{"formula": "a-InZnO (In:Zn = 1:5)", "case": "Zn atom (with a share of the trapped electrons; neighbours O at 1.94, 1.98 and 1.99 Å; nearest metal In at 2.72 Å; 2.77 Å from the defect) at interstitial H (charge -1; as a hydroxyl; nearest metals Zn at 2.4 Å, Zn at 2.4 Å, Zn at 2.6 Å, Zn at 2.8 Å and In at 2.9 Å)", "xc": "DFT (r2SCAN)", "remark": "not checked against measurements; a learned potential made the glass; it may ionize in a larger cell; metals trap two of the electrons, and in HSE06 such forms are almost never as stable as charge +1; without the cell's charged background, about 0.2 eV higher per unit of positive charge; with the core hole its sign may differ", "Zn 1s binding energy shift in the initial-state approximation, relative to the Zn mean in the pristine film [eV]": 0.56, "initial-state chemical shift of the Zn 1s XPS binding energy from the same atom's defect-free value [eV]": 0.99}
{"formula": "a-GaZnO (Ga:Zn = 5:1)", "case": "O atom (bonded to 3 Ga at 1.83 to 1.90 Å), quenched structure 4, no defects", "xc": "DFT (r2SCAN)", "remark": "such values missed their lab check; a learned potential made the glass", "oxygen-17 quadrupolar coupling C_Q [MHz]": 5.57, "η (EFG)": 0.46}
{"formula": "hydroxylated wz-ZnO(0001) (5.6 μ-OH nm⁻²)", "case": "Si atom (in SiH3; bonded to 3 H, and to O of the surface) of the adsorbed product of the step O-H* + SiH3(NiPr2) → O-SiH3* + HNiPr2, at a coverage of 0.92/nm²", "xc": "HSE06 ΔSCF on r2SCAN+rVV10 geometries", "remark": "its lab check passed, but had no case like this; the slab has an unscreened polarization field; the slab's own field lowers the top's lines by roughly 0.2 eV against the substrate's; the product may have lower forms", "EB(Si 2p3/2) (adsorbate-free surface E_vac = 0, calibrated to one experimental line) [eV]": 104.72}
{"formula": "Ir(CH₂CHCH₂)(ad) + H(ad) → Ir(ad) + CH₃CHCH₂(ad) on Ir(100)", "xc": "harmonic transition-state theory on r2SCAN+rVV10//rev-vdW-DF2", "remark": "the same calculation in rev-vdW-DF2 missed its lab check on barriers; the saddle is only one stage's, and another may be higher; DFT didn't follow the whole path; an earlier saddle may be higher", "common logarithm of the rate constant of the forward reaction in s⁻¹ per site, at 200 °C and unit coverages": 0.3, "common logarithm of the rate constant of the forward reaction in s⁻¹ per site, at 300 °C and unit coverages": 2.5, "common logarithm of the rate constant of the forward reaction in s⁻¹ per site, at 400 °C and unit coverages": 4.0, "common logarithm of the rate constant of the back reaction in s⁻¹ per site, at 300 °C and unit coverages": 9.0}
{"formula": "Ni2Si", "sg": "Pnma", "case": "interstitial Cl, most stable site, Cl next to 4 Ni and 2 Si, Cl taken from Cl2 gas", "xc": "RPBE on rescaled r2SCAN geometries", "remark": "not checked against measurements; the small cell strains the interstitial, raising its energy", "heat of solution without zero-point correction [eV]": 5.80, "energy of solution corrected for zero-point vibrations using r2SCAN frequencies [eV]": 5.83}
{"formula": "monoclinic HfO₂", "sg": "P2₁/c, monoclinic", "case": "Si_{Hf}-Nb_{Hf} associate, overall spin moment 2 μB when the defect charge is -1, 1 μB when it is -2, metastable arrangement when it is -2", "xc": "HISS", "remark": "such values missed their lab check", "vertical optical transition energy for electron ionization at q = -2 [eV]": 1.29}
{"formula": "AlN", "case": "Hᵢ-Mg_{Al} associate, charge -1, spin 1/2, about Cs symmetry, nucleus: Mg with 4 N at 2.02 to 2.05 Å, part of the defect, 2.32 Å from the atom with the most spin", "xc": "DD-PBE0 on HSE06 geometries", "remark": "this charge is never the stable one; the isotropic part lacks core polarization", "²⁵Mg isotropic hyperfine coupling constant [MHz]": -0.23, "axial component b of the ²⁵Mg hyperfine tensor (A∥ = A_iso + 2b) [MHz]": -0.18}
{"formula": "gas-phase dissociative ionization e⁻ + Hf(SMe)4 → Hf(SMe)3 + SMe⁺ (rearranged) + 2 e⁻", "xc": "r2SCAN-D4//ωB97X-D3(BJ)", "remark": "not checked against measurements", "thermochemical threshold Eth(0 K) [eV]": 11.87}
{"formula": "In-Ga-Zn oxide (amorphous, 2:3:1 metal atomic ratio)", "case": "O atom (bonded to 2 Ga; to 1 In and 2 Ga without the defect; 2.96 Å from the defect) at interstitial H (charge -1; as a hydroxyl; nearest metals Ga at 2.5 Å, In at 2.7 Å, Ga at 2.9 Å, In at 2.9 Å and Ga at 3.1 Å)", "xc": "DFT (r2SCAN)", "remark": "not checked against measurements; a learned potential made the glass; metals trap two of the electrons, and in HSE06 such forms are almost never as stable as charge +1; without the cell's charged background, about 0.2 eV higher per unit of positive charge; with the core hole its sign may differ", "O 1s binding energy shift in the initial-state approximation, relative to the O mean in the pristine film [eV]": -0.61, "initial-state chemical shift of the O 1s XPS binding energy from the same atom's defect-free value [eV]": -0.12}
{"formula": "amorphous In-Ga oxide (In:Ga = 1:2)", "case": "Ga atom (neighbours O at 1.82, 1.86 and 1.86 Å; H at 1.61 Å; nearest metal Ga at 3.02 Å; 1.61 Å from the defect) at an O vacancy holding one H (charge -1; as H on metal; the missing O was bonded to 3 Ga; nearest metals Ga at 1.9 Å, Ga at 2.1 Å, Ga at 2.4 Å, Ga at 2.7 Å and Ga at 3.4 Å)", "xc": "LAK ΔSCF on r2SCAN geometries", "remark": "not checked against measurements; a learned potential made the glass; it may ionize in a larger cell; metals trap two of the electrons, and in HSE06 such forms are almost never as stable as charge +1; without the cell's charged background, about 0.2 eV higher per unit of positive charge", "gallium 2p core-level binding energy minus its mean value in the film without defects [eV]": -0.06}
{"formula": "alpha-quartz SiO2", "sg": "P3221", "case": "Ge on Si's site next to S on O's site, charge +1, spin 1/2, about C1 symmetry, nucleus: O with 2 Si at 1.58 to 1.63 Å, 3.0 Å from the atom with the most spin", "xc": "hybrid DFT (HSE06)", "local p-channel spin population (PAW-sphere projection) [electrons]": 0.026}
{"formula": "glassy Al₃O₃N", "case": "reaction Al-O + HCl → Al-Cl + H-O of one molecule with one Al-O bond, one representative 1.76 Å bond, attacked Al coordinated by 2 O and 2 N, leaving O by 3 Al at 93° and 137° to that bond", "xc": "PBE0-D3(BJ) on r2SCAN+rVV10 geometries", "remark": "barely checked against measurements; a learned potential made the glass; other bonds change too; probably about 0.2 eV too low, to judge by coupled cluster on molecules; the search is unsure in glasses with a metal; the attacked bond doesn't fully break", "barrier height ΔE‡ relative to the infinitely separated molecule and glass [eV]": 3.39, "activation energy relative to the molecule's lowest-energy state next to the bond [eV]": 0.10}
{"formula": "pristine am-Al₂O₃ surface", "case": "surface Al atom (bonded to 5 O; 3.0 Å below the adsorbate-free surface's top heavy atom) beside reacted ZnEt2 (split into C2H5Zn (on O) and C2H5 (on Al)), at a coverage of 0.90/nm²", "xc": "r2SCAN+rVV10", "remark": "one small patch, and a learned potential made the glass; other products may be lower", "shortest Al–O bond length [Å]": 1.77, "max. Al-O bond distance [Å]": 2.10}
{"formula": "C", "sg": "Fd-3m, cubic", "case": "Sc_{C} center, total spin moment of 0 μB in the +1 charge state and 1 μB in the 0 charge state", "xc": "DFT (r2SCAN)", "remark": "the spin is unsure; may be a broken-symmetry spin state; such values missed their lab check", "relaxation energy in charge state +1, from the equilibrium geometry of charge state 0 [eV]": 0.13, "S (q = +1, from the q = 0 geometry)": 4.3, "ħω_eff, charge state q = +1, along the +1/0 configuration coordinate [meV]": 31, "relaxation energy in charge state 0, from the equilibrium geometry of charge state +1 [eV]": 0.14, "S (q = 0, from the q = +1 geometry)": 4.7, "ħω_eff, charge state q = 0, along the +1/0 configuration coordinate [meV]": 30}
{"formula": "In-Ga-Zn oxide (amorphous, 1:2:1 metal atomic ratio)", "case": "Ga atom (bonded to 4 O; 3.61 Å from the defect) at an O vacancy holding one H (charge +1; as H on metal; the missing O was bonded to 1 In and 2 Ga; nearest metals Ga at 1.8 Å, Ga at 2.2 Å, In at 3.3 Å, In at 3.4 Å and Ga at 3.5 Å)", "xc": "LAK on r2SCAN geometries", "remark": "such values missed their lab check; a learned potential made the glass", "C_Q(⁷¹Ga) [MHz]": 16.3}
{"formula": "β-Si₃N₄(0001) facet functionalized with F at 6.0/nm² and NH at 6.0/nm²", "case": "ligand transfer F* + AlCl(CH3)2 → Cl* + AlF(CH3)2, which hands Cl to a top Si atom (originally bonded to 3 N and 1 F), surface area of 1.50 nm² per cell", "xc": "rev-vdW-DF2//r2SCAN+rVV10", "remark": "not checked against measurements", "E_ads before reaction (negative = bound) [eV]": -0.75, "reaction energy ΔE = E(separated products) − E(separated reactants) [eV]": 0.34}